Computed values

free-standing Hf$_{0.5}$Zr$_{0.5}$O$_{2}$ slab (parent phase: tetragonal P42/nmc, orientation: (110), cation layers: 2), hkl in the 3.6 × 3.6 × 5.2 Å setting, alternating-plane Hf/Zr ordering, in-plane lattice free to relax, areas as cut from the crystal, unpassivated by r²SCAN+rVV10 (remark: not checked against measurements; the film left that phase as it relaxed, and what it became depends on the search) → ECoN in cation layer 1 from the surface (mean of both sides) 4.9